Computed values

PbMgZn2Se2Te2 (space group Cm) was studied in hybrid DFT (HSE06), where its volume equals 27.6 A^3/atom.